Simulation summary

At the PET-OMat-S (machine-learned potential) level, SnGe₂Te₃ in P1 (P1 atomic arrangement with 56% mixed pairs) shows a ΔE vs. Cm order of -0.454 meV/atom.
According to PBE0, Sc₃Al₂InN₆ in P-1 (P-1 atomic arrangement with 43% mixed pairs) (remark: doubtful: it includes the strain energy of another functional's geometry) has a ΔE vs. Cm order of -3.311 meV/atom.
According to PBE0, SnGeSb2Te5 in P1 (P1 order with 44% unlike pairs) (remark: doubtful: it includes the strain energy of another functional's geometry) has a ΔE vs. Cm order of -0.787 meV/atom.
According to DFT-PBEsol, ordered Cd₀.₂₅Zn₀.₇₅O in Cm (P1 atomic arrangement with 46% mixed pairs) has a ΔE vs. Cm order of -9.247 meV/atom.
At the DFT-PBE level, SnGeBi₂Te₅ in P1 (P1 atomic arrangement with 44% mixed pairs) shows a ΔE vs. Cm order of 1.397 meV/atom.
At the DFT-PBEsol level, In₅NP₃As in Cc (Cc atomic arrangement with 42% mixed pairs) (remark: doubtful: it includes the strain energy of another functional's geometry) shows a ΔE vs. Cm order of -1.292 meV/atom.
At the DFT-PBEsol level, ordered HgS₀.₅Se₀.₅ in Pmn2₁ shows a ΔE vs. Cm order of -1.028 meV/atom.
At the PET-OMat-S+D3(BJ) (machine-learned potential) level, ordered Sc₀.₅Al₀.₅N in C2/m shows a ΔE vs. Cm order of -14.47 meV/atom.
At the WC level, Pt2SeTe3 in C2/m (remark: doubtful: it includes the strain energy of another functional's geometry) shows a ΔE vs. Cm order of -2.310 meV/atom.
According to PBE+D3(BJ), GaAl2P3 in Cmc21 (Cmc21 order with 44% unlike pairs) (remark: doubtful: it includes the strain energy of another functional's geometry) has a ΔE vs. Cm order of -0.012 meV/atom.
At the PW91 level, ordered W₀.₃₇₅Mo₀.₆₂₅N in C2/m (remark: doubtful: it includes the strain energy of another functional's geometry) shows a ΔE vs. Cm order of 7.436 meV/atom.
At the AM05 level, ordered W₀.₅Mo₀.₅N in P-3m1 (remark: doubtful: it includes the strain energy of another functional's geometry) shows a ΔE vs. Cm order of 8.242 meV/atom.
At the GFN1-xTB (tight binding) level, ordered Ga₀.₅Al₀.₅As in Pmc2₁ shows a ΔE vs. Cm order of -1.663 meV/atom.
According to DFT-PBE, SnC8Si in P1 (P1 order with 60% unlike pairs) (remark: doubtful: it includes the strain energy of another functional's geometry) has a ΔE vs. Cm order of 25.15 meV/atom.
According to r2SCAN+D3(BJ), GeSiN₂O in P1 (P1 atomic arrangement with 71% mixed pairs) (remark: doubtful: it includes the strain energy of another functional's geometry) has a ΔE vs. Cm order of -1.585 meV/atom.
At the DFT-PBEsol level, Sn₂Sb₂Te₅ in P-1 (P-1 atomic arrangement with 39% mixed pairs) shows a ΔE vs. Cm order of 4.848 meV/atom.